Simulation summary

Compound, Symmetry, Case, Theory, Remark, Result
rhombohedral ZnCuPtSr, R3m, -, r2SCAN meta-GGA, -, c-axis resistivity scaling figure of merit (ρ0λ) 40.85 10⁻¹⁶ Ω m²
tetragonal Co4Si, I4/m, -0.5% [001] uniaxial strain, DFT (PBEsol), -, average volume per atom 10.3 Å^3/atom
tetragonal SnAlZn2Ba, I4mm, -, SevenNet-0 (machine-learned potential), doubtful: it relaxed to a cell whose proportions differ from the given one's by over 8%, average volume per atom 24.7 Å^3/atom
orthorhombic WHf2VC4, Pmmm, -, DFT-LDA, doubtful: it includes the strain energy of another functional's geometry, E_f -0.53 eV per atom
tetragonal BiSrRb, P4/nmm, -, DFT (PBEsol), without LO-TO splitting, maximum zone-center phonon frequency (no LO-TO splitting) 129 cm^-1
rhombohedral MgTe (magnesium telluride), R3m, -, PET-OMat-S (machine-learned potential), -, "average lattice thermal conductivity at 300 K 10.42 W/m-K; κph(300 K) perpendicular to the c axis 10.47 W/m-K; κL,c(300 K) 10.31 W/m-K; average lattice thermal conductivity of the isotopically pure crystal at 300 K 10.79 W/m-K"
LaCuZnGa2, I-4m2, -, HSE06 hybrid DFT, -, N(E) within ~0.2 eV of EF 0.326 states/eV per atom; G_Hill 52.56 GPa; Hill Young's modulus EH 129.3 GPa; c11 161.5 GPa; c12 26.62 GPa; c13 54.51 GPa
La2Mn2O3S2, I4/mmm, -, r2SCAN meta-GGA, not the ground state, E_f -2.56 eV per atom